Calculated properties

According to PBEsol, the band of the bend of CH bonded to two C and Hf (mixed with the rock of CH3 bonded to N; the 3rd highest in wavenumber of 6 such; 2 modes per cell) at the reacting site after the step Si-H* + HfCp(NMe2)3 → Si-Hf(C5H5)(NMe2)2* + HNMe2 on H/Si(100)-(2×1) at 1 ML coverage (one H on each dimerized Si) (supercell cross-section 1.2 nm²) (remark: not checked against measurements; the product may have lower forms; rough, from few k-points) has an absolute IR intensity A per cell (E ∥ surface, both directions summed) of 12 km/mol.
According to a mean-field microkinetic model on r2SCAN+rVV10//rev-vdW-DF2 (worse than guessing on published processes), the thermal ALD cycle CoCl2 → purge → SiH4 → purge for CoSi on the Co/Si-terminated (100) surface of CoSi (doses: 10 Pa for 2 s then 100 Pa for 10 s, with 5 s purges) (remark: this model missed its lab check; growth from the precursor alone may be false; some by-products' volatility is assumed; the slab's lower magnetic state isn't used; self-limited growth, off the film's composition; the amount may depend on the film's assumed reach) has a net growth per cycle of cobalt at a deposition temperature of 400 °C of 19 atoms/nm² and a net growth per cycle of silicon at a deposition temperature of 400 °C of 38 atoms/nm².
According to r2SCAN-D4//ωB97X-D3(BJ), the gas-phase ion-pair formation e⁻ + Sn(SMe)4 → Sn(SMe)3⁺ + SMe⁻ + e⁻ (remark: not checked against measurements) has a thermochemical threshold E_th(0 K) of 7.47 eV.
According to r2SCAN+rVV10 on r2SCAN geometries, one impact of a neutral 15 eV Ar atom on NH2- and NH-containing a-Si3N4 in a rearranged atomic configuration (incident along the normal, aimed at a point 0.1 Å from the highest Si atom, on a line that passes 0.60 Å from H 0.7 Å above the top and 0.66 Å from N at the top, slab at 0 K, at the moment of the greatest force on the projectile) (remark: not checked against measurements; one trajectory, not a mean; a learned potential made the glass) has a P.E. w.r.t. the resting slab and a non-interacting projectile of 4.99 eV.
According to r²SCAN, m-HfO2 (space group P21/c) with substitutional Nb at 12.5% of cation sites and N at 6.25% of anion sites (cell and ions relaxed to zero stress, single Hf28Nb4O60N4 SQS cell) (remark: not checked against measurements) has a shortest pseudocubic lattice parameter of 5.097 angstrom, an intermediate pseudocubic lattice constant of 5.161 angstrom and a max(a_pc, b_pc, c_pc) of 5.291 angstrom.
At the RPBE on r2SCAN geometries level, the Al(Ti) defect in orthorhombic Si2 Ti1 [Fddd] (remark: not checked against measurements) shows a heat of solution of aluminum (references: bulk Al and bulk Ti) of 2.93 eV.
At the harmonic transition-state theory on RPBE//rev-vdW-DF2 level, the formation of Ta(HF)N* from Ta(NH)F* on the N-terminated (10-11) facet of ε-phase TaN (remark: no saddle, and the path may rise further) shows a base-10 logarithm of the forward reaction rate constant in s⁻¹ at 200 °C of -19.7, a base-10 logarithm of the forward reaction rate constant in s⁻¹ at 300 °C of -13.8 and a base-10 logarithm of the forward reaction rate constant in s⁻¹ at 400 °C of -9.6.
According to HSE06, the Va(O)-As(Si) complex in α-quartz SiO2 [P3_221] (charge 0, spin 1/2, about C1 symmetry, nucleus: Si with 3 O at 1.62 to 1.63 Å, with the most spin) (remark: the isotropic part lacks core polarization) has an isotropic hyperfine constant a(²⁹Si) of -1004 MHz and an anisotropic part b of the silicon-29 hyperfine interaction (where A∥ = a + 2b) of -48.7 MHz.